crystal  space group  functional  result
Sc8GeAs3Te4  R-3m  r2SCAN  mean Bader basin volume V_Bader of Sc 11.8 Å3; mean Bader basin volume V_Bader of Ge 31.7 Å3; mean Bader basin volume V_Bader of As 31.4 Å3; mean Bader basin volume V_Bader of Te 37.0 Å3
V2Ni2Pd  P4/mbm  r2SCAN  V 3d PDOS per atom integrated over occupied states 3.9; band center ε_3d − EF of occupied V states -2.23 eV; Ni 3d PDOS per atom integrated over occupied states 8.8; band center ε_3d − EF of occupied Ni states -2.73 eV; Pd 4d PDOS per atom integrated over occupied states 9.2; band center ε_4d − EF of occupied Pd states -3.51 eV
Ba4RhIr2O10  Cmc21  HSE06  computed bandgap 1.26 eV
BaSr2LaSe4  P2/m  r2SCAN+rVV10  luminous transmittance T_lum for a 10 nm thin film 93 %; hyperbolic bandwidth 0.00 eV; mean interband ε″ (800–2500 nm) 1.1